Within r²SCAN, Hf4CoGe (P4/mcc) (remark: the magnetic order is undecided) is found to have a maximum atomic magnetic moment μ_max of 0.11 μB, a saturation magnetic polarisation Js of 0.01 T, an abs((N_↑ − N_↓)/(N_↑ + N_↓)) at EF of 3 % and an energy advantage of parallel spin alignment over the best alternative arrangement of 1 meV per magnetic atom.
BaLa2Te5O14 (C2/c) was studied in r²SCAN, where its E_f equals -2.0 eV/atom.
Au2Pd (C2/m) was studied in r²SCAN+rVV10, where its G equals 34 GPa and its elastic modulus (E) equals 95 GPa.
Within r²SCAN+rVV10, SnHgCuAgSe4 (I-4) is found to have a G of 16 GPa and an elastic modulus (E) of 43 GPa.
ordered Hg0.25Zn0.75Se (P-43m) was studied in LDA, where its volume equals 23 Å³/atom.
PbZrO4 (I41/a) was studied in G0W0 from r²SCAN, where its calculated Eg (G0W0) equals 3.04 eV.
A neutral missing Zn atom in Zn3PtCa4 (Pmm2) (Zn-rich limit) was studied in r²SCAN, where its formation energy equals 0.8 eV.
Within r²SCAN, against HSE06's band edges, O-site N in LaYO4 (Cm) is found to have an EC − ED of 3.58 eV and an acceptor transition level relative to the valence band maximum of 2.77 eV.
Within r²SCAN, a neutral missing Pd atom in PdLa (Cmcm) (Pd-rich limit) is found to have a formation energy of 2.0 eV.
Within r²SCAN, harmonic, Nb2TiN (P4/nmm) is found to have a r2SCAN frequency of the lowest optical mode at Γ (negative values denote imaginary frequencies) of 82 cm⁻¹, a largest vibrational wavenumber at the Brillouin-zone centre (r2SCAN, LO shift omitted) of 615 cm⁻¹, a r2SCAN frequency of the softest cell-doubling mode (imaginary shown as negative) of 31 cm⁻¹, a softest unstable phonon frequency calculated with the r2SCAN functional (negative, or 0 if there is none) of -25 cm⁻¹ and a highest lattice vibrational frequency from the r2SCAN meta-GGA of 615 cm⁻¹.
Within the study of a defect (r²SCAN, against HSE06's band edges), Cu on Pb's site in Pb5Zr3Ti2O15 (Cm) is found to have a defect formation energy for a midgap Fermi level, minimized over the allowed atomic chemical potentials of 0.98 eV.
MnHf15O32 (P1) was studied in a learned potential, harmonic, on a structure that the potential relaxed and DFT didn't, where its lowest Γ-point optical phonon frequency from a machine-learned potential (negative if imaginary) equals 80 cm⁻¹, its highest Γ-point phonon frequency without LO-TO splitting (machine-learning potential) equals 792 cm⁻¹, its lowest phonon frequency at cell-doubling wavevectors from a machine-learning potential (negative if imaginary) equals 61 cm⁻¹, its most negative phonon frequency (MLIP, 0 if no imaginary modes) equals 0 cm⁻¹, its maximum phonon frequency (machine-learning potential) equals 803 cm⁻¹ and its MLIP-predicted mean phonon wavenumber equals 378 cm⁻¹.
Measurements on SiC (3C, F-43m) find a smallest direct gap of 6.0 eV (298 K). 27R-SiC (R3m) was studied in HSE06, where its calculated smallest valence-to-conduction band separation at the same k-point equals 4.20 eV.
Within r²SCAN, the Au2Ba(20-21) surface (P6/mmm) is found to have an E_surf of 0.7 J m⁻².
the Cu2CaO4(110) surface (I41/a) was studied in r²SCAN, where its E_surf equals 1.5 J m⁻².
Within r²SCAN+rVV10, SnHgCu2Se3S (Cm) is found to have an E_f of -0.3 eV/atom.
Within BEEF-vdW, on RPBE's structures, the fluorite-type CoSi2(111) surface (Fm-3m) is found to have a ΔE_CO* (BEEF-vdW) of -1.39 eV.
Within r²SCAN+U+rVV10, V2NiO6 (C2/c) is found to have a bulk modulus of 73 GPa.
the NbCa7Si2N9(13-2) surface (P21/m) was studied in r²SCAN, where its E_surf equals 1.1 J m⁻².
Within r²SCAN+rVV10, Cu3GeSe4 (I-42m) is found to have an elongation ratio of the Wulff shape of 1, a flatness of the Wulff construction of 1.02, a Wulff area ratio A_{hkl}/A_total for the dominant form of 27 %, an average surface energy of the equilibrium crystal shape of 0.65 J m⁻², a formation energy E_f of 5 nm NPs of -0.195 eV/atom and a sphericity (Wulff construction) of 0.97.
As measured, GaS (P63/mmc) has a band gap of 2.5 eV. Within HSE06+D3, beta-GaS is found to have a calculated energy gap of 2.2 eV.
The (110) surface of SiAs4Se8 (F-43m) was studied in r²SCAN+rVV10 (remark: perhaps lowered by a distortion), where its E_surf equals 0.3 J m⁻².
Within r²SCAN+rVV10, the BiAlCdTe(11-20) surface (R3m) is found to have a VBM depth below vacuum of 5.0 eV.
Within r²SCAN, the (10-12) surface of Ge3TeSe2 (P3m1) is found to have an E_surf of 0.2 J m⁻².
Within r²SCAN, Ga4Pt4Ac3 (Immm) is found to have a G of 21 GPa and an elastic modulus (E) of 59 GPa.
GaInTe (Cmcm) was studied in r²SCAN+rVV10, where its net magnetic moment μ equals 0.0 μ_B/atom.
Th4Pd15Zn (P4/mmm) was studied in r²SCAN, where its bulk modulus equals 150 GPa.
the NiBaO2(010) surface (Cmcm) (spin-paired calculation) was studied in r²SCAN+U, where its VBM depth below vacuum equals 2.1 eV.
the Ir2Ba3O9(10-17) surface (R-3m) was studied in r²SCAN, where its E_surf equals 0.7 J m⁻².
Within r²SCAN, the beta-WB(130) surface is found to have an E_surf of 2.5 J m⁻².
Within r²SCANh, SnZn3Cd12S16 (I-43m) (spin-paired calculation) is found to have a calculated energy gap of 1.6 eV.
Co in an interstitial position in orthorhombic TiY2O5 (Pnma) was studied in r²SCAN, against HSE06's band edges, where its EC − ED equals 1.10 eV, its acceptor transition level relative to the valence band maximum equals 4.41 eV and its deepest defect energy level (above the VBM or below the CBM, whichever is closer) equals 2.54 eV.